Calculated properties

Task: estimate the MACE-MPA-0 (machine-learned potential) result for a (11$\bar{2}$0)-oriented IrCo$_{2}$ surface in P$\bar{3}$m1 (6.6 Å thick film).
Answer: γ$_{surf}$ 2.42 J/m2

Q: What does PBEsol give for a (10$\bar{1}$0)-oriented wurtzite GaSb surface in P6$_{3}$mc (14.9 Å thick film)?
A: The ionization potential is 4.44 eV.
In the lab, GaSb (F-43m) shows an ionisation energy of 4.8 eV (photoemission threshold).

Task: estimate the PBEsol result for a (0001)-oriented In$_{2}$O$_{3}$ surface in P3$_{1}$21 (7.4 Å thick film).
Answer: E$_{vac}$ − E$_{CBM}$ 6.04 eV
Experimentally, In2O3 (Ia-3) has an electron affinity of 4.5 eV.

Task: estimate the PBEsol result for rutile VO$_{2}$.
Answer: formation energy -2.47 eV atom⁻¹
In experiments on it, the formation enthalpy is -713 kJ/mol, or -2.46 eV/atom (tetragonal).